Simulation summary

[GGA-PBEsol] α-cristobalite SiO₂(101) with a single-silanol density of 4.9 nm⁻², band of the bend of OH bonded to Si (the higher in wavenumber of 2 such; one mode per cell) at the reacting site after the step O-SiH2I* + H2O → O-SiH2(OH)* + HI (earlier: SiH2I2 binds at O-H and loses I as HI), lateral cell size 1.6 nm² (remark: not checked against measurements; the product may have lower forms; rough, from few k-points): in-plane IR intensity per cell (x + y) = 150 km/mol